CoSi2 (Fm-3m), interstitial Si
functional: r2SCAN
remark: this method missed its lab check on diffusion in compounds; its lowest form is Si on Co's site plus Co interstitial
migration energy ΔE$_m$: 2.88 eV
Q (formation plus migration), stoichiometric crystal at 300 °C: 4.34 eV
E$_m$ relative to the lowest metastable minimum on the path: 1.96 eV

fluorite CaF$_2$, N in an interstitial position
functional: HSE06
remark: a lower state may be missing; the carriers may be the host's own; a charge may not be stable; the host's gap may be too narrow; this method missed its lab check
charge-state transition level (3+/2+) referenced to the VBM: 0.42 eV
charge-state transition level (3+/2+) under the CBM: 9.02 eV
charge-state transition level (2+/1+) referenced to the VBM: 2.04 eV
charge-state transition level (2+/1+) under the CBM: 7.40 eV

silicon-doped ZrO$_2$ in the polar Pca2_1 phase, Si on 6.25% of cation sites, (111) film at -1% biaxial strain, one quasi-random Zr30Si2O64 cell, uniform polarization reversal with oxygen crossing the cation planes, through Pbcm
functional: LDA
remark: not checked against measurements
energy barrier for polarization reversal: 136.2 meV per formula unit
ΔE(reversed − initial), same dopant site occupancy: -3.9 meV per formula unit
spontaneous polarisation along c, taken as half the switched charge: 78.6 μC/cm2

amorphous Si$_3$N$_4$ slab bearing 4.3 NH$_2$ and 4.3 NH per square nanometer of surface, etch step (*N)2(*NH)Si(NH2) + HF(g) → (*N)2SiF(NH2)···*NH2 (HF adding across the Si-N back bond (to *NH), with a neighbouring group of the surface as the proton's relay), at the Si that starts bonded to N at 1.71, N at 1.71, N at 1.81 and N at 1.85 Å, 1.16 nm² cell
functional: r2SCAN+rVV10
remark: its edge-sharing tetrahedra may be unusually reactive; one patch of a glass that a learned potential made; one site of one small amorphous model; other bonds change too; the surface is metastable, as it has a lower form
zero-point term in the energy of reaction, referenced to the separated reactants: 0.13 eV

the aqueous half-reaction [Ru(NH3)2(H2O)4]³⁺ + e⁻ ⇌ [Ru(NH3)2(H2O)4]²⁺
functional: PBE0-D3(BJ)/SMD//B3LYP-D4 with 12 explicit outer waters
remark: the method's mean absolute error on like measurements is 0.19 V
standard reduction potential vs. SHE: 0.13 V

C (Fd$\bar{3}$m), N in an interstitial position, charge 0, spin 1/2, about C2v symmetry, nucleus: C with 4 C at 1.42 to 1.58 Å, 1.42 Å from the atom with the most spin, mean of 2 alike
functional: r2SCAN on HSE06 geometries
spin-up minus spin-down electron count in the atom's Voronoi cell: -0.008 electrons

gaseous SnF4(C2H4), name: (ethylene)tetrafluorotin
functional: PBE0-D3(BJ)//ωB97X-D3(BJ)
remark: not checked against measurements
vertical ionisation energy (VIE): 11.73 eV
ionization energy (adiabatic, cation in loosely held pieces): 10.16 eV
vertical EA: 0.97 eV
adiabatic electron affinity EA_ad: 2.28 eV
vertical electron detachment energy of the anion: 3.79 eV

the aqueous oxidation of the Ge-Si bond of Ge(GeH3)(SiH3)(OH)-SiH3 (a cluster model of SiGe) by HO2⁻, 3 further explicit waters, etchant at 1 mol/L, multistep oxidation
functional: LC-ωPBE-D3(BJ)/SMD//B3LYP-D4
remark: this method missed its lab check
free energy of the pre-reaction complex with respect to the isolated reactants at 25 °C: 9.0 kJ mol⁻¹
Gibbs free energy of the first transition state (Si-O bond formation) relative to the separated reactants at 25 °C: 26.6 kJ mol⁻¹
G(INT1) − G(separated reactants) at 25 °C with the bond intact: 11.8 kJ mol⁻¹
Gibbs free energy change ΔG on going from the separated reactants to the second TS (Ge–Si scission) at 25 °C: 59.1 kJ mol⁻¹
free-energy change at 25 °C from the separated reactants to the second intermediate (in which the bond is broken and the site left vacant): 17.6 kJ mol⁻¹
Gibbs energy of the third transition state relative to the separated reactants (Ge-O forms and O-O breaks, 25 °C): 75.1 kJ/mol